Simulation summary

Calculations on LaTi3O6 (P63/mcm) with r2SCAN+U yield a net magnetic moment μ of 0.00 μB per atom.
With DFT (r2SCAN), we obtain for RuCa2O5 (P-1) a net magnetic moment μ of 0.00 μB per atom.
Calculations on ordered In0.6Ga0.4Sb (I4/mmm) with r2SCAN+rVV10 yield a net magnetic moment μ of 0.00 μB per atom.
With DFT (r2SCAN), we obtain for In5Si2 (Cmcm) a net magnetic moment μ of 0.00 μB per atom.
With r2SCAN+rVV10, we obtain for AuRuF7 (Pnma) (remark: the magnetic order is undecided) a net magnetic moment μ of 0.22 μB per atom.
Calculations on Ba2Si(BF4)2F6 (P1) with DFT (r2SCAN) yield a net magnetic moment μ of 0.00 μB per atom.
Calculations on Ti3LiTe6 (P-3m1) with r2SCAN+rVV10 (remark: the magnetic order is undecided) yield a net magnetic moment μ of 0.10 μB per atom.
Calculations on CuNi3Ge3Si (Pm) with DFT (PBEsol) yield a net magnetic moment μ of 0.00 μB per atom.